First-principles data

crystal & symmetry & system & theory & remark & result \\
\hline
RbO$_{4}$Br & Pnma, orthorhombic & (100) facet, slab thickness = 4.7 Å & r2SCAN & - & calculated E$_{g}$ 4.69 eV \\
Ti$_{2}$Pt$_{3}$Ni$_{3}$ & Pmmm, orthorhombic & Hf dopant on a Ti site ($\mathrm{Hf_{Ti}}$), sublattice concentration 1/8 & r²SCAN+rVV10 & doubtful: it includes the strain energy of another functional's geometry & substitutional energy -0.36 eV \\
Ba$_{2}$Cu$_{2}$CoO$_{2}$S$_{2}$ & I4/mmm, tetragonal & neutral Co vacancy ($\mathrm{V_{Co}}$), 36 atoms per supercell & r2SCAN & - & density of states within about 0.4 eV of the Fermi energy 0.233 states/eV per atom; spin polarisation near the Fermi level -3.55 %; M$_{tot}$ per cell 7.263 Bohr magnetons; maximum spin magnetic moment on a single atom 2.388 Bohr magnetons \\
dirubidium tetrachlorochromate & I4/mmm, tetragonal & - & PBEsol & - & net magnetic moment μ 0.57 Bohr magnetons per atom \\
AgSb2Te4 & R-3m & sheet, 2 layers & rVV10 & - & WF 5.04 eV \\
Ge$_{3}$SiC & C2/m, monoclinic & neutral antisite C on the Si sublattice ($\mathrm{C_{Si}}$), 30 atoms per supercell & r²SCAN+SOC & - & density of states within about 0.4 eV of the Fermi energy 0.060 states/eV per atom \\
TiCuSb & I4/mmm, tetragonal & - & PET-OMAD-S (machine-learned potential) & without LO-TO splitting & highest Γ-point phonon frequency 265 cm-1 \\
Ti$_{4}$V$_{3}$C$_{3}$N$_{4}$ & R3m, rhombohedral & - & PBEsol+DMFT & - & maximum dynamically screened moment of a d shell in the paramagnetic state 0.607 Bohr magnetons; max. instantaneous d moment 1.852 Bohr magnetons \\
alpha′-Ag3In & Pm-3m & (111) surface, 7.2 Å film & BEEF-vdW & doubtful & WF 4.48 eV \\
CdGa$_{5}$Al$_{5}$O$_{16}$ & Cm, monoclinic & neutral Ga vacancy ($\mathrm{V_{Ga}}$) (site 1 of 4), 27 atoms per supercell & r2SCAN & - & mean radial shift ⟨Δr⟩ of the defect's first neighbours (negative if inward) 0.092 angstrom; maximum displacement of a host atom from its unrelaxed position 0.216 angstrom \\
LaCu$_{2}$GaSn & P4/nmm, tetragonal & (100) facet, slab thickness = 8.7 Å & PBEsol & - & density of states within about 0.2 eV of the Fermi energy 0.723 states/eV per atom \\
A15 triniobium aluminide & Pm$\bar{3}$n, cubic & Pt dopant on an Al site ($\mathrm{Pt_{Al}}$), 12.5% Pt substitution & PBEsol & - & density of states within about 0.4 eV of the Fermi energy 1.149 states/eV per atom \\
ZnGeSbAs & I212121 & - & MACE-MPA-0 (machine-learned potential) & - & incompressibility 52 GPa \\
Zr$_{6}$MoRh & I4/mmm, tetragonal & (100) facet, slab thickness = 7.0 Å & HSE06 & - & WF 3.94 eV \\
Sc$_{2}$Zn$_{2}$Sn & P4/mbm, tetragonal & (100) facet, slab thickness = 6.8 Å & r2SCAN & - & WF 3.52 eV \\
Cu$_{3}$ZnTe$_{4}$ & P$\bar{4}$3m, cubic & - & r2SCAN & - & a-axis length 5.778 angstrom \\
lithia & P4$_{2}$/mnm, tetragonal & (001) facet, slab thickness = 10.7 Å & optB88-vdW & - & electron affinity χ 1.80 eV \\
Ag2Cu7 & R-3 & Pt substituting for Cu (next to 6 Ag and 6 Cu), 1 in 28 & HSE06 & doubtful: it includes the strain energy of another functional's geometry & substitutional energy -0.50 eV \\
Sc2Rh5B2Ge & P4/mbm & - & optPBE-vdW & - & density of states within about 0.4 eV of the Fermi energy 0.275 states/eV per atom \\
MgZnGa4O8 & C2/m & neutral O vacancy (next to 3 Ga and 1 Mg), 28-atom cell, from the pure elements & HSE06 & doubtful: it includes the strain energy of another functional's geometry & E$_{form}$ 5.28 eV \\
Sc$_{3}$CuO & Cmcm, orthorhombic & neutral Cu vacancy ($\mathrm{V_{Cu}}$), pure-element reservoirs, 30-atom supercell & HSE06 & doubtful: it includes the strain energy of another functional's geometry & E$_{form}$ 1.27 eV \\
TaIr & Pmma & Mo substituting for Ta (site 2 of 2), 1 in 12 & PBEsol+DMFT & - & maximum dynamically screened moment of a d shell in the paramagnetic state 0.095 Bohr magnetons; max. instantaneous d moment 1.750 Bohr magnetons \\
Sn$_{3}$Br$_{2}$I$_{4}$ & P$\bar{3}$m1, trigonal & Se dopant on a Br site ($\mathrm{Se_{Br}}$), 25% Se substitution & LDA & doubtful & M$_{tot}$ per cell 0.460 Bohr magnetons; maximum spin magnetic moment on a single atom 0.169 Bohr magnetons \\
trilithium niobate & I$\bar{4}$3m, cubic & Fe dopant on a Nb site ($\mathrm{Fe_{Nb}}$), sublattice concentration 1/4 & HSE06 & - & a-axis length 8.309 angstrom; average distance from the impurity site to the 3 nearest atoms 1.750 angstrom; volume change per atom -2.820 % \\